## Cs3PrN2 in #2
r2SCAN results
density: 2.72 g/cm³
energy above competing phases: 94 meV/atom
states at Fermi level: 0.37 per eV per atom

## TeO3 in #2
r2SCAN results
density: 4.97 g/cm³
energy above competing phases: 238 meV/atom
cohesive energy: 3.39 eV/atom
experimental value: TeO3 (amorphous, α): density 5.075 g/cm³ (289 K)

## WFeBi2 in #6
r2SCAN+rVV10 results
density: 11.44 g/cm³
energy above competing phases: 91 meV/atom
cohesive energy: 4.51 eV/atom
states at Fermi level: 0.43 per eV per atom

## Hf3SbAs2 in #194
r2SCAN results
density: 10.63 g/cm³
energy above competing phases: 65 meV/atom
cohesive energy: 5.49 eV/atom
states at Fermi level: 0.49 per eV per atom

## Cs3Cd2VS6 in #15
r2SCAN results
density: 3.58 g/cm³
cohesive energy: 3.35 eV/atom

## 1T-CoSe2
r2SCAN+rVV10 results
density: 6.76 g/cm³
energy above competing phases: 55 meV/atom
cohesive energy: 3.77 eV/atom
states at Fermi level: 0.55 per eV per atom
experimental value: CoSe2 (Pa-3): density 7.1618 g/cm³ (300 K)

## MnTh2N3 in Immm
r2SCAN results
density: 10.76 g/cm³
energy above competing phases: -15 meV/atom
cohesive energy: 6.48 eV/atom
states at Fermi level: 0.25 per eV per atom
experimental value: density 10.796 g/cm³ (U2CrN3 type, X-ray density, X-ray diffraction)

## CuSnO3 in #2
r2SCAN+U results
density: 6.60 g/cm³
energy above competing phases: 102 meV/atom

## FeF3 in C2/m
r2SCAN+U results
density: 4.30 g/cm³
energy above competing phases: 235 meV/atom
experimental value: FeF3 (R-3c): density 3.52 g/cm³ (293 K)

## Cu5FeAl2Cr2O10 in #12
r2SCAN+U results
density: 5.40 g/cm³
energy above competing phases: 6 meV/atom

## InZrSbO6 in #4
r2SCAN+rVV10 results
density: 6.59 g/cm³
energy above competing phases: 33 meV/atom
cohesive energy: 5.60 eV/atom

## Ag2InGe in #63, nonmagnetic calculation
r2SCAN results
density: 8.27 g/cm³
cohesive energy: 3.01 eV/atom
states at Fermi level: 0.229 per eV per atom